DFT results

Compound; Symmetry; Case; Method; Energy of formation [eV]
HfPbSr₂Si₂O₁₀; P1̄; neutral missing O atom, under oxygen-rich conditions; DFT-r2SCAN; 1.93
WK₃S₄; Pnma; neutral missing S atom, under sulfur-rich conditions; DFT-r2SCAN; 3.34
Al₂FeLi₃O₆; I4̄2d; neutral missing O atom, under oxygen-rich conditions; r²SCAN+U; 5.94
Cd₄SeS₃; Pmn2₁; neutral missing Cd atom, under cadmium-rich conditions; r²SCAN+rVV10; 4.11
Al₁₀Zn₃Ca₃Te₂₀; P1; neutral missing Al atom, under aluminum-rich conditions; DFT-r2SCAN; -0.42
Ni3Si; Pm-3m; neutral Ni vacancy, Ni-rich; DFT-r2SCAN; 1.55
Pr₄TlTe₃; I4/mmm; neutral missing Te atom, under tellurium-rich conditions; r²SCAN+rVV10; 4.47
Al₆Co₈Y₉Lu; Pm; neutral missing Y atom, under yttrium-rich conditions; DFT-r2SCAN; 0.70
HfS₂; P3̄m1; neutral missing S atom, under sulfur-rich conditions; DFT-r2SCAN; 4.02
Gd4Y12O23; P1; neutral Gd vacancy, Gd-rich; DFT-r2SCAN; 4.21
TiSrN₂; P4/nmm; neutral missing N atom, under nitrogen-rich conditions; DFT-r2SCAN; 2.94
RbTaTeO6; Imma; neutral O vacancy, O-rich; DFT-HSE06; 2.38